r2SCAN gives orthorhombic HfCoAs in Pnma an elastic shear modulus of 101 GPa and an elastic modulus (E) of 258 GPa. r2SCAN predicts that Hf15TcO32 in Cm has an elastic shear modulus of 101 GPa and an elastic modulus (E) of 267 GPa. r2SCAN predicts that tetragonal Nb<sub>5</sub>In in P4/mmm has an elastic shear modulus of 47 GPa and an elastic modulus (E) of 129 GPa. r2SCAN gives Ti3MoIr in Cmcm an elastic shear modulus of 87 GPa and an elastic modulus (E) of 225 GPa. r2SCAN gives cubic Hf<sub>3</sub>Zn<sub>3</sub>C in Fd-3m an elastic shear modulus of 94 GPa and an elastic modulus (E) of 231 GPa. r2SCAN gives TiTa24W7 in Fmmm an elastic shear modulus of 81 GPa and an elastic modulus (E) of 216 GPa. r2SCAN+U predicts that ludwigite-type Ni<sub>5</sub>SnO<sub>4</sub>(BO<sub>3</sub>)<sub>2</sub> in Pnma has an elastic shear modulus of 83 GPa and an elastic modulus (E) of 215 GPa. PBEsol predicts that TmCoGe in Pnma has an elastic shear modulus of 66 GPa and an elastic modulus (E) of 168 GPa.